compound  space group  method  result
CaCo<sub>2</sub>PtSi<sub>2</sub>  Imma  r2SCAN meta-GGA  Co NQCC (absolute value) 39.0 MHz; frequency of the uppermost Co NQR line 8.30 MHz; electric field gradient V<sub>zz</sub> at Si -2.95 ×10²¹ V/m²; asymmetry parameter of the electric field gradient at Si 0.91
Sr<sub>2</sub>Pd<sub>6</sub>Ge  C2/m  r2SCAN meta-GGA  44 component of the elastic stiffness tensor in Voigt notation 25.8 GPa; 55 component of the elastic stiffness tensor in Voigt notation 39.5 GPa; 66 component of the elastic stiffness tensor in Voigt notation 39.7 GPa; 15 component of the elastic stiffness tensor in Voigt notation 6.1 GPa; 25 component of the elastic stiffness tensor in Voigt notation -2.3 GPa; 35 component of the elastic stiffness tensor in Voigt notation 3.1 GPa
CaNi2(VO)2(PO4)4  Pmc21  r²SCAN+U  electron effective mass 33.00 m_e
Zr6C3O2N  C2/m  r2SCAN meta-GGA  colour parameter L* 83; a* value -2; CIELAB yellow-blue coordinate b* 41; C* (CIELAB color) 41
ZrNi<sub>4</sub>In  F-43m  r2SCAN meta-GGA  σ<sub>abs</sub>/V for a small spherical nanoparticle in water at λ = 400–700 nm 14 μm²/μm³; σ<sub>abs</sub>/V for a small spherical nanoparticle in water at λ = 700–1350 nm 4.6 μm²/μm³
Ca2NiO3Br  P4/nmm  r²SCAN+U+rVV10  calculated bandgap energy 0.00 eV
Cu<sub>5</sub>Zn<sub>4</sub>  I4/mmm  r2SCAN meta-GGA  average Bader charge of Cu -0.10 e; average Bader charge of Zn 0.13 e
CrSI  Pmmn  r²SCAN+rVV10  in-plane electron effective mass 0.52 m_e; conduction-band density-of-states effective mass 2.6 m_e; effective conduction band density of states (300 K) 1.1e+20 cm^-3; E(next same-spin CB) − E(lowest CB) 0.00 eV; energy separation to the opposite-spin conduction band minimum 1.06 eV; hole effective mass 1.5 m_e
PdSeBr<sub>2</sub>  P-1  r²SCAN+rVV10 shifted to the HSE06 gap  principal refractive index at 589 nm (34° from b) 3.61; principal refractive index at 589 nm (44° from a) 3.80; principal refractive index at 589 nm (53° from a) 4.57
CaIn<sub>6</sub>Bi  Cmmm  r2SCAN meta-GGA  Ca-3d N(E<sub>F</sub>) per eV per Ca atom 0.38; In-5s N(E<sub>F</sub>) per eV per In atom 0.12; In-5p N(E<sub>F</sub>) per eV per In atom 0.38; Bi-6s N(E<sub>F</sub>) per eV per Bi atom 0.063; Bi-6p N(E<sub>F</sub>) per eV per Bi atom 0.40
BaMn2Sn2  I4/mmm  r2SCAN meta-GGA  fraction of incident sunlight absorbed by an opaque specimen 53 %; daylight transmittance of a 10 nm film 26 %; width of the hyperbolic frequency range 0.00 eV; mean interband ε″ (800–2500 nm) 14
NiRh<sub>3</sub>Zn<sub>4</sub>  P4/mmm  r2SCAN meta-GGA  d<sub>NN</sub>(Ni–Zn) 2.50 Å; d<sub>NN</sub>(Rh–Zn) 2.56 Å
Fe<sub>5</sub>Ge<sub>3</sub>O<sub>12</sub>  Fdd2  r²SCAN+U  mass density 5.11 g/cm^3
V2Rh5Ga  Pbam  r2SCAN meta-GGA  average Bader charge of V 1.27 e; average Bader charge of Rh -0.60 e; average Bader charge of Ga 0.47 e
Tl<sub>3</sub>GeF<sub>7</sub>  Cm  r²SCAN with spin–orbit coupling  valence-band spin splitting Δ<sub>v</sub> 4 meV; conduction band spin-splitting energy 2 meV
Bi<sub>11</sub>Co<sub>2</sub>O<sub>20</sub>  P1  r²SCAN+U  conduction-band density-of-states effective mass 3.0 m_e; effective conduction band density of states (300 K) 1.3e+20 cm^-3; E(next same-spin CB) − E(lowest CB) 0.07 eV; energy separation to the opposite-spin conduction band minimum 0.17 eV; hole effective mass 1.7 m_e; m<sub>h</sub>* (DOS) 1.0 m_e